Computed values

Q: What does HSE06 ΔSCF on r2SCAN+rVV10 geometries give for a surface Hf atom (bonded to 6 O, and to Cl of the adsorbate; 1.3 Å below the adsorbate-free surface's top heavy atom) beside reacted GeCl4 (split into Cl3Ge (on O) and Cl (on Hf)) on amorphous HfO2 with 6.7 OH per nm² (coverage 0.84 per nm²) (remark: its lab check passed, but had no case like this; one small patch, and a learned potential made the glass; other products may be lower; less sure for a transition metal in a compound)?
A: The Hf 4f7/2 chemical shift referenced to the substrate's own Hf 4f7/2 line is 0.95 eV.

Q: What does PBE0-D3(BJ)//ωB97X-D3(BJ) give for the product complex formed when RhF₆ is protonolyzed by (CH₃)₂NNH₂ in the gas phase to Rh(CH₃N(CH₃)NH)F₅ and HF (quartet) (remark: not checked against measurements)?
A: The enthalpy relative to the separated reactants at 298 K is -364.4 kJ mol⁻¹.